Calculations on Al3InAsSb3 in R3m with SevenNet-l3i5 (machine-learned potential) yield a second-order elastic constant C44 of 15.76 GPa, a νH of 0.336, an empirical-model Hv of 2.710 GPa, a longitudinal acoustic velocity (polycrystalline average) of 4.074 km/s, an isotropic aggregate VS of 2.026 km/s and a ΘD (elastic) of 217.4 K.